Compound, System, Theory, Remark, Total electron-impact ionization cross section at 10 eV [Å²], Total electron-impact ionization cross section at 12 eV [Å²], Total electron-impact ionization cross section at 15 eV [Å²], Total electron-impact ionization cross section at 20 eV [Å²], Total electron-impact ionization cross section at 30 eV [Å²], Total electron-impact ionization cross section at 50 eV [Å²]
gaseous PHEt, name: ethylhydridophosphorus, binary-encounter-Bethe (BEB) theory on Hartree-Fock orbitals with an ωB97M-V threshold, not checked against measurements, 0.199, 0.709, 1.80, 3.97, 7.06, 9.34
gaseous CrF, name: chromium monofluoride, binary-encounter-Bethe (BEB) theory on Hartree-Fock orbitals with an ωB97M-V threshold, not checked against measurements; Hartree-Fock's electronic state may differ from DFT's, 0.328, 0.635, 1.03, 1.93, 3.15, 4.13
gaseous InCl2(dmp), name: dichloro(3-dimethylaminopropyl)indium, binary-encounter-Bethe (BEB) theory on Hartree-Fock orbitals with an ωB97M-V threshold, not checked against measurements, 0.0972, 0.573, 2.95, 8.14, 15.8, 22.6
gaseous CoI, name: cobalt monoiodide, binary-encounter-Bethe (BEB) theory on Hartree-Fock orbitals with an ωB97M-V threshold, not checked against measurements; Hartree-Fock's electronic state may differ from DFT's, 0.296, 1.45, 3.24, 5.35, 7.61, 8.80